| crystal | space group | case | theory | remark | result |
|---|---|---|---|---|---|
| NbTa5C6 | P-3m1, No. 164 | - | DFT-PBEsol | - | bulk elastic modulus 340 GPa |
| Ge3SeTe2 | P3m1, No. 156 | +2.4% biaxial strain in the (0001) plane | DFT-HSE06 | without LO-TO splitting | highest-frequency Γ mode without LO–TO splitting 184 cm^-1 |